Formula	Space group	Case	Theory	Remark	Result
RhInBi	F4̄3m	-	MACE-MPA-0 (machine-learned potential)	-	longitudinal sound speed in the polycrystalline material 3.024 km/s; S-wave velocity of the polycrystalline material 1.440 km/s; θ_D^el 168.2 K
Rb₂NiAs₂	Cmcm	-	HISS	-	calculated E_g^dir 2.131 eV
Mg₂VO₃	Immm	nitrogen substitutional on oxygen (site 2 of 2), 1 in 18	r2SCANh	doubtful	total magnetic moment per cell 0.000 μ_B; maximum local spin moment 2.341 μ_B
K₂NaBP₂	C2/m	barium substitutional on potassium (6-fold site), 1 in 12	r2SCANh	-	calculated width of the largest electronic gap close to E_F 1.917 eV; calculated ε(lowest unoccupied) − ε(highest occupied) 0.524 eV; total magnetic moment per cell 1 μ_B; maximum local spin moment 0.107 μ_B
Pb₂Sn₂Se₃Te	Pmmm	gallium substitutional on tin, 1 in 8	r2SCAN	-	a-axis length 4.343 Å; b-axis length 6.207 Å; c lattice constant 8.732 Å; average distance from the dopant site to its 6 nearest neighbors 3.095 Å; relative variation of the volume per atom -1.005 %
Ti₅AlPb₂	I4/mcm	-	PET-MAD-S 1.6 (machine-learned potential)	-	Voigt–Reuss–Hill shear modulus 49.89 GPa; Hill-averaged Young's modulus 127.8 GPa; c11 179.9 GPa; c12 74.18 GPa; c13 53.31 GPa; c33 156.9 GPa
(112̄0)-oriented Pt₂CuIn₄ surface	R3̄m	8.6 Å film	HSE06	-	vacuum work function 4.30 eV
Ta₃NbC₂N₂	P6̄m2	-	N12	-	DOS within ~0.2 eV of E_F 0.542 states/eV per atom
stannite Cu2MnSnSe4	I-42m	Sb substituting for Sn, 1 in 4	r2SCAN	-	substitutional energy 1.10 eV
Pd₃Te₈	R3̄	platinum substitutional on palladium, 1 in 9	rev-vdW-DF2	-	DOS within ~0.4 eV of E_F 0.530 states/eV per atom
Pd₂OCl₂	I4₁/amd	nitrogen substitutional on oxygen, 25% N	LDA	doubtful	total magnetic moment per cell 0.000 μ_B; maximum local spin moment 0.000 μ_B
Co₂NiCu₅	Pmm2	neutral missing copper atom (site 1 of 5), 32-atom cell	PBEsol	-	DOS within ~0.4 eV of E_F 0.797 states/eV per atom; degree of spin polarisation around E_F -40.05 %; total magnetic moment per cell 13.24 μ_B; maximum local spin moment 1.679 μ_B
Ba₂ScP₂	C2/c	neutral interstitial nitrogen atom, 30-atom cell	r2SCAN	-	DOS within ~0.4 eV of E_F 0.557 states/eV per atom
CsLiMgS₂	I4̄m2	-	PBEsol	without LO-TO splitting	ω_max(Γ) 397 cm⁻¹
RbAlO2	I-42d	(110) surface, 15.8 Å film	r2SCAN+D3(BJ)-ATM	-	CBM depth below vacuum 1.27 eV
Co₃Ni₄Al₇	Pm	neutral cobalt-on-nickel antisite defect (site 1 of 4), 28-atom cell, from the pure elements	LDA	doubtful: it includes the strain energy of another functional's geometry	ΔE_f 0.15 eV
Ti₅Ta₃N₄	P4mm	tungsten substitutional on titanium (site 1 of 5), 1 in 20	r2SCAN	-	a-axis length 3.071 Å; c lattice constant 15.95 Å; ⟨d_NN⟩ at the dopant site 2.243 Å; relative variation of the volume per atom -0.396 %
(1 0 0)-oriented Y₂RhSi₂ surface	P4/mbm	6.5 Å film	N12	doubtful: it includes the strain energy of another functional's geometry	surface energy γ 1.96 J/m²
ZnSiO₃	Pnc2	-	vdW-DF3-opt2	-	harmonic mean of the directional hole effective masses 1.851 mₑ
Cd2Zn2Hg2S5Te	P1	-	PBEsol	-	effective mass of electrons 0.08 mₑ
NbCo₄Cu	F4̄3m	-	optB88-vdW	-	DOS within ~0.4 eV of E_F 1.300 states/eV per atom; degree of spin polarisation around E_F -45.84 %; maximum local spin moment 0.801 μ_B
Hf₂TiPd₂Ni₂Sb₄	P1	silver substitutional on nickel (site 1 of 2), 1 in 6	HSE06	-	substitutional energy 1.66 eV
P	P3̄m1	2D form, 3 layers	LDA	-	CBM depth below vacuum 5.11 eV
TaV2	P63/mmc	-	r2SCAN	-	DOS within ~0.4 eV of E_F 0.983 states/eV per atom
(112̄0)-oriented PdNiF₂ surface	R3̄m	8.6 Å film	HSE06	doubtful: it includes the strain energy of another functional's geometry	surface energy γ 0.18 J/m²
BaCuAs	Cmcm	-	PBEsol	-	cell volume per atom 24.4 Å3/atom
Hf₂NbCN₂	I4mm	-	PBEsol	-	DOS within ~0.2 eV of E_F 0.291 states/eV per atom; Voigt–Reuss–Hill shear modulus 177.5 GPa; Hill-averaged Young's modulus 440.7 GPa; c11 507.0 GPa; c12 249.6 GPa; c13 109.0 GPa
MgPb4S5	Immm	neutral Pb vacancy (site 2 of 2), 30-atom cell, from the pure elements	SevenNet-l3i5 (machine-learned potential)	-	ΔE_f 1.27 eV
In3P2Sb	Cmc21	(110) surface, 8.4 Å film	r2SCAN	-	CBM depth below vacuum 3.76 eV
SrCaPt₂Al₆	Amm2	-	HSE06	-	longitudinal sound speed in the polycrystalline material 4.836 km/s; S-wave velocity of the polycrystalline material 2.565 km/s; θ_D^el 313.1 K
(112̄0)-oriented TaWCN surface	P6̄m2	4.4 Å film	r2SCAN	-	calculated electronic band gap 0.00 eV
(1 0 0)-oriented Y₂Rh₂Au surface	P4/mbm	10.7 Å film	TM	-	vacuum work function 3.26 eV